Simulation summary

[HSE] GaO6Sc3 [Ia-3]: computed minimum direct band gap = 4.43 eV, computed band gap in the presence of spin-orbit coupling = 4.42 eV, density ρ = 4.39 g/cc, energy relative to competing phases = 44 meV atom⁻¹
[HSE] CuPt-ordered AlAs2Ga: computed minimum direct band gap = 1.77 eV